Crystal, System, Method, Remark, C_Q (e²qQ/h) of ¹⁷O [MHz], Asymmetry ηQ of the quadrupole coupling tensor
"InGaZnO4 (amorphous, low density, 4.75 g/cm³)", "O atom (bonded to 2 In and 1 Ga; 3.83 Å from the defect) at interstitial H (charge -1; as a hydroxyl; nearest metals Zn at 2.4 Å, In at 2.7 Å, Ga at 3.0 Å, Zn at 3.4 Å and Zn at 4.0 Å)", r2SCAN, "such values missed their lab check; a learned potential made the glass; metals trap two of the electrons, and in HSE06 such forms are almost never as stable as charge +1; includes a lasting rearrangement of the glass", 5.31, 0.60